Simulation summary

compound  space group  case  theory  remark  result
Cs2CrF6  Fm-3m  (110) surface, 9.4 Å film  N12-SX  -  ionization potential 8.42 eV
MAX-phase V2CGe  -  -  GAM  -  density of states within about 0.2 eV of the Fermi level 0.659 states/eV per atom
YPd5Al2  Fmmm  tin-on-aluminum substitution (Sn_Al), substitution level 1/8  HSE  -  density of states within about 0.4 eV of the Fermi level 0.200 states/eV per atom
MgIn5O8  F-43m  -  GGA-PBEsol  -  energy of formation -1.75 eV per atom
PtCuGa4  P4/mmm  (101) surface, 13.5 Å film  r2SCAN+SOC  -  work function 4.41 eV
Sr2Ag4SbAs3  C222  Ge substituting for As (8-fold site), 1 in 9  PET-MAD-S 1.6 (machine-learned potential)  -  substitution energy 0.14 eV
ordered Ba0.5Sr1.5Zn  C2/m  neutral hydrogen in an interstitial position (H_i), periodic cell with 36 atoms  HSE12s  -  density of states within about 0.4 eV of the Fermi level 0.993 states/eV per atom
PtAl3(100) slab  Pnma  film thickness 13.7 Å  r²SCAN  -  surface energy 1.61 J/m²
Cu2MnSiS4  I-42m  -  r²SCAN  -  hole mass (harmonic mean over directions) 0.589 m_e; shear modulus (Hill average) 31.12 GPa; Young's modulus (Hill average) 83.01 GPa; elastic constant C11 111.9 GPa; elastic constant C12 75.46 GPa; elastic constant C13 67.64 GPa
Cd3HgSe4  Pmn21  As substituting for Se (site 1 of 3), 1 in 16  r2SCAN+D3(BJ)  -  computed widest gap near the Fermi level 0.554 eV; computed gap between filled and empty levels 0.000 eV
Sr2HgAsSb  Cmc21  -  r2SCAN+D3(BJ)  -  energy of formation -1.03 eV per atom
Al12CoNi2  C2/m  -  r2SCAN-L  -  density of states within about 0.4 eV of the Fermi level 0.374 states/eV per atom
MgLu2TiO6  P21/c  scandium-on-titanium substitution (Sc_Ti), substitution level 1/4  HSE  doubtful: the cell isn't fully relaxed  computed widest gap near the Fermi level 4.543 eV; computed gap between filled and empty levels 0.455 eV; net spin moment of the cell 1 μB; largest spin moment on one atom 0.267 μB
La5PSe4  I4/mmm  neutral phosphorus interstitial (P_i), periodic cell with 30 atoms  HSE  -  density of states within about 0.4 eV of the Fermi level 0.320 states/eV per atom
hcp Li  P63/mmc  -  HSE  -  density of states within about 0.4 eV of the Fermi level 0.415 states/eV per atom
Cs2CaCl2I2(100) slab  I4/mmm  film thickness 8.1 Å  HSE03  -  computed band gap 4.19 eV
Cs2PdTeSe  Pmc21  -  HISS  -  computed band gap 2.21 eV
lanthanum antimonide  -  slab model of the (110) surface, thickness of about 15 Å, with substitution of the outermost La by Y  GGA-PBEsol  -  mean distance to the nearest neighbour 3.286 Å; height between the outermost atoms 11.76 Å; distance from a replaced site to the nearest atom of the rest of the film 3.141 Å
LiSrP  P63/mmc  -  r²SCAN  -  energy of formation -1.16 eV per atom
Fr4ZnP2  R-3m  neutral zinc vacancy defect (Vac_Zn), relative to the pure elements, supercell of 28 atoms  r2SCAN+D3(BJ)  doubtful: it includes the strain energy of another functional's geometry  defect formation energy 2.72 eV
HfZrCN  P3m1  neutral hafnium antisite on the zirconium site (Hf_Zr) (site 2 of 3), relative to the pure elements, supercell of 36 atoms  HSE  doubtful: it includes the strain energy of another functional's geometry  defect formation energy -0.01 eV
scheelite scandium vanadate(001) slab  -  film thickness 10.5 Å  r²SCAN  -  surface energy 0.70 J/m²
rock-salt ThC  Fm-3m  (001) surface, 7.9 Å film  rev-vdW-DF2  -  work function 3.13 eV
Mg2ZrO4  C2/m  neutral magnesium vacancy defect (Vac_Mg), relative to the pure elements, supercell of 42 atoms  GGA-PBEsol  -  defect formation energy 8.52 eV